Simulation summary

1. InNbO$_4$ (indium niobate) (space group C2): r2SCAN formation energy per atom -2.52 eV atom⁻¹
2. MnPd2O6 (space group P-31m), sheet, 1 layer: HSE06 (remark: doubtful: it includes the strain energy of another functional's geometry) formation energy per atom -0.68 eV atom⁻¹
3. LaCuS$_2$ (space group Pnma): LDA (remark: doubtful: it includes the strain energy of another functional's geometry) formation energy per atom -1.48 eV atom⁻¹
4. RbK2Tl3I6 (space group No. 12): PET-OMAD-S (machine-learned potential) formation energy per atom -1.14 eV atom⁻¹